{"compound": "F7 H1 K3 Nb1 O1", "space_group": "C2/c", "method": "r2SCAN with spin–orbit coupling", "spin splitting ΔEVB [meV]": 0.00, "valence-band linear Rashba/Dresselhaus spin-splitting coefficient [eV Å]": 0.00, "conduction-band spin splitting Δc [meV]": 0.00, "SOC-induced spin-splitting parameter α (conduction band) [eV Å]": 0.00}
{"compound": "Ag3 Cl1 S1", "space_group": "P2_1", "method": "r2SCAN with spin–orbit coupling", "spin splitting ΔEVB [meV]": 4, "valence-band linear Rashba/Dresselhaus spin-splitting coefficient [eV Å]": 0.14, "conduction-band spin splitting Δc [meV]": 0.00, "SOC-induced spin-splitting parameter α (conduction band) [eV Å]": 0.09}
{"compound": "Cs2 O12 P4 Sr1", "space_group": "I-4", "method": "r2SCAN with spin–orbit coupling", "spin splitting ΔEVB [meV]": 5, "conduction-band spin splitting Δc [meV]": 0.00}
{"compound": "S2 Se3", "space_group": "Cc", "method": "r2SCAN with spin–orbit coupling", "spin splitting ΔEVB [meV]": 5, "valence-band linear Rashba/Dresselhaus spin-splitting coefficient [eV Å]": 0.16, "conduction-band spin splitting Δc [meV]": 21}